First-principles data

formula  symmetry  system  functional  remark  result
orthorhombic Pd-Al compound Pd5Al3  Pbam  -  DFT (PBEsol)  -  density of states within about 0.4 eV of the Fermi energy 0.330 states/eV per atom
tetragonal Cu2HgSnS4 (copper mercury tin sulfide)  I-42m  lithium-for-mercury substitution (Li_Hg), substituted fraction x = 1/4  r2SCAN meta-GGA  -  cell parameter a 5.542 Å; c 10.94 Å; mean dopant-site bond length (CN = 4) 2.428 Å; change in cell volume per atom -1.645 %
trigonal Ta3Si5C8  P3m1  germanium-for-carbon substitution (Ge_C) (site 3 of 8), 3.12% Ge-doped  DFT (PBEsol)  -  density of states within about 0.4 eV of the Fermi energy 0.293 states/eV per atom
L12 Fe3Pt  Pm-3m  In substituting for Fe, 1 in 24  HSE06 hybrid DFT  doubtful: the cells may differ in a second way, such as a distortion that only some of them made, so their differences needn't come from the stated change  density of states within about 0.4 eV of the Fermi energy 0.361 states/eV per atom; spin polarization ratio near the Fermi energy -43.88 %; total spin magnetic moment of the cell 74.38 μB; largest local spin magnetic moment μ_spin 3.472 μB
Ba2GeBi2  C2/m  (010) surface, 9.2 Å film  HSE06 hybrid DFT  -  electron affinity 3.11 eV
orthorhombic Sc-Pt-Ni-Zn compound Sc2PtNiZn4  Amm2  -  PET-OMat-S (machine-learned potential)  -  ΔHf -0.53 eV atom⁻¹
monoclinic Mo2Ta4Zr2Si3Ge  C2  -  PET-OMAD-S (machine-learned potential)  -  Hill shear modulus 90.07 GPa; polycrystalline Young's modulus (Hill) 230.8 GPa; highest zone-center phonon frequency of the computed cell 391.6 cm^-1; mixing enthalpy with respect to Fmm2 ZrTa2MoSi2 and Fmm2 ZrTa2MoGe2 0.681 meV atom⁻¹; Hill-averaged Poisson ratio 0.281; vL (polycrystal) 5.267 km/s
CsUTiTe5  Pmma  -  PET-OMat-S (machine-learned potential)  -  average volume per atom 35.4 A^3/atom
monoclinic Hf3Ti2TaN6 (hafnium titanium tantalum nitride)  C2/m  (010)-oriented surface, 4.7 Å thick film  HSE06 hybrid DFT  doubtful: it includes the strain energy of another functional's geometry  γ_surf 2.80 J m-2
Zn8InGa3Mg4  P-1  -  r2SCAN+D3(BJ)  -  average volume per atom 16.7 A^3/atom
orthorhombic KB2TaO6  Pmn2_1  sulfur-for-oxygen substitution (S_O) (site 2 of 4), substituted fraction x = 1/24  DD-r2SCANH  -  calculated max. energy gap near EF 5.736 eV; calculated energy separation between the highest filled and lowest empty states 5.736 eV
tetragonal Hf-Ni-Al compound HfNiAl5  P4/mmm  neutral nickel self-interstitial (Ni_i), pure-element reservoirs, 28-atom supercell  vdW-DF2  doubtful: it includes the strain energy of another functional's geometry  E_f -0.13 eV